First-principles data

r²SCAN predicts that a neutral arsenic self-interstitial in InAl7P2As6 in Pm (32 atoms/cell) has a displacement d_max of the most displaced host atom of 1.160 Å.
PBEsol predicts that substitutional cadmium on the calcium site in Ca2MoO5 in C2 (site fraction 1/8) has a computed largest gap near EF of 2.793 eV and a computed HOMO-LUMO gap of 2.793 eV.
HSE06 gives the (11-20) surface of RuCo2PtAl4 in R-3m (10.3 Å thick film) (remark: doubtful) a near-Fermi-level density of states (DOS, window half-width ≈ 0.2 eV) of 0.326 states/eV per atom.
r2SCAN+D3(BJ) gives Li2H8AsPC2O6 in P21 an E_mix (ref. LiH4PCO3 and LiH4AsCO3, both P21/c) of 0.655 meV per atom.
r²SCAN gives Al2SbP in P-4m2 a bulk modulus B of 70 GPa.
PBEsol gives a thin film exposing the (10-10) face of Ti3Pd3Ge2Si (thickness: approx. 11 Å, indexing: ordered cell, substitution: Sn for outermost Ge) a nearest-neighbor distance averaged over all atoms of 2.534 Å, a thickness d from the bottommost to the topmost atom of 10.37 Å and a dNN between a substituted site and the rest of the film of 2.636 Å.
vdW-DF2 predicts that Y6NiSn2 in P-62m has a near-Fermi-level density of states (DOS, window half-width ≈ 0.4 eV) of 1.370 states/eV per atom.
r²SCAN gives the (101) surface of Y3ScAg2 in P4/mmm (10.2 Å thick film) a near-Fermi-level density of states (DOS, window half-width ≈ 0.2 eV) of 1.064 states/eV per atom.
MACE-MPA-0 (machine-learned potential) predicts that Sr3Sc2O5Te in P4/mmm has a Voigt–Reuss–Hill shear modulus of 45.09 GPa, a modulus of elasticity (Hill average) of 114.6 GPa, a C11 of 157.6 GPa, a C12 of 88.70 GPa, a C13 of 42.64 GPa and a C33 of 113.7 GPa.
LDA gives substitutional indium on the germanium site (next to 1 Ni, 3 Ru and 5 Ti) in Ti2RuNiGe2 in Pmn21 (site fraction 1/8) (remark: doubtful: it includes the strain energy of another functional's geometry) a ΔE_sub of 2.24 eV.
r²SCAN predicts that the (010) surface of BaTeSe in Imm2 (11.0 Å film) has a nearest-neighbor distance averaged over all atoms of 2.946 Å, a z_max − z_min of the slab's atomic positions of 8.608 Å and a shortest interatomic distance of 2.598 Å.
r²SCAN gives a neutral silver vacancy (site 2 of 3) in Ca2Ag4Zn3Al in P-4m2 (30 atoms/cell) (remark: doubtful) a near-Fermi-level density of states (DOS, window half-width ≈ 0.4 eV) of 0.403 states/eV per atom.
HSE06 gives the (100) surface of SrPtCuAs2 in P4/nmm (4.3 Å thick film) (remark: doubtful: it includes the strain energy of another functional's geometry) a surface energy σ of 0.74 J/m^2.
r2SCAN+rVV10 gives CaTi2O4-type magnesium chromite (remark: not the ground state) a maximum site-projected spin moment of 2.543 μ_B. In experiments on MgCr2O4 (phase not stated), the ordered moment is 2.63 μB (for Cr, 4.2 K).
PBEsol+DMFT gives Fe3CoSi4 in R3 a largest screened d-shell local moment in the paramagnetic phase of 0.391 μ_B and a maximum short-time (τ = 0) d-shell moment of 1.633 μ_B.
LDA gives substitutional tantalum on the vanadium site in HfTiV2Ge2 in I4mm (site fraction 1/10) a near-Fermi-level density of states (DOS, window half-width ≈ 0.4 eV) of 0.632 states/eV per atom.
r2SCAN+SOC gives Ba2Pt6GaAs in R-3m a near-Fermi-level density of states (DOS, window half-width ≈ 0.2 eV) of 0.417 states/eV per atom.
HSE03 predicts that substitutional gold on the magnesium site in chalcopyrite magnesium silicon diphosphide in I-42d (site fraction 1/16) has a computed largest gap near EF of 0.901 eV, a net μ_spin per cell of 1 μ_B and a maximum site-projected spin moment of 0.182 μ_B. In the lab, undoped MgSiP2 (chalcopyrite, I-42d) shows a band gap of 2.03 eV.
r²SCAN gives substitutional silicon on the indium site (site 7 of 7) in In7P2As4Sb in Cm (site fraction 1/21) (remark: doubtful) a ΔE_sub of 1.43 eV.
MS-B86bl gives a neutral phosphorus vacancy in In4PAs2Sb in P-4m2 (pure-element reservoirs, 32-atom supercell) (remark: doubtful: it includes the strain energy of another functional's geometry) a formation energy E_f of 2.32 eV.
SevenNet-0 (machine-learned potential) predicts that a neutral Zr-on-Au antisite (next to 5 Au and 5 Zr) in Zr2PdAu3 in P4mm (24-atom cell, from the pure elements) has a formation energy E_f of 1.09 eV.
PBEsol gives the (001) surface of Ta10Nb in C2/m (7.1 Å film) a near-Fermi-level density of states (DOS, window half-width ≈ 0.2 eV) of 1.006 states/eV per atom.
r²SCAN gives a neutral copper antisite on the manganese site in Mn2Rh9Cu in P4/mmm (48 atoms/cell) a near-Fermi-level density of states (DOS, window half-width ≈ 0.4 eV) of 1.262 states/eV per atom, a degree of spin polarisation around EF of 30.93 %, a net μ_spin per cell of 22.43 μ_B and a maximum site-projected spin moment of 3.837 μ_B.
PBEsol predicts that V3W2Al in P4/mmm has an E_form of -0.12 eV per atom.
HSE06 gives substitutional nitrogen on the oxygen site (site 1 of 3) in Y3O4Cl in Cmcm (site fraction 1/16) a ΔE_sub of 5.70 eV.
PBEsol predicts that substitutional cadmium on the copper site in copper(I) chromite (CuCrO2) in Cmcm (site fraction 1/8) has a computed largest gap near EF of 0.604 eV and a computed HOMO-LUMO gap of 0.000 eV. Experimentally, undoped CuCrO2 (R-3m) has a band gap of 3.2 eV.
HSE06 predicts that substitutional indium on the silicon site in SrPd2GaSi in P4/nmm (site fraction 1/8) (remark: doubtful: it includes the strain energy of another functional's geometry) has a ΔE_sub of -0.15 eV.
r²SCAN gives a neutral iridium vacancy (site 2 of 3) in MoIr2Co in Amm2 (32 atoms/cell) a near-Fermi-level density of states (DOS, window half-width ≈ 0.4 eV) of 0.630 states/eV per atom, a degree of spin polarisation around EF of 7.90 % and a maximum site-projected spin moment of 1.597 μ_B.
r2SCAN+SOC gives the (100) surface of Ga3NAsSb in Imm2 (11.2 Å film) (remark: doubtful: it includes the strain energy of another functional's geometry) a surface energy σ of 0.29 J/m^2.
HSE06 gives Sb substituting for Se in a sheet of HgTeSe2 (1 in 24) a length of lattice vector a of 4.053 Å, a cell parameter along the b axis of 6.792 Å, a thickness d from the bottommost to the topmost atom of 3.419 Å, a mean dopant–nearest-neighbour distance of 2.695 Å and a per-atom area change ΔA/A0 of 2.344 %.
PBEsol predicts that the (001) surface of V4Pd5 in I4/mmm (3.7 Å film) has a near-Fermi-level density of states (DOS, window half-width ≈ 0.2 eV) of 1.203 states/eV per atom.
HSE06 gives TaWGe2Si2 in P4/mmm a computed band gap of 0.00 eV.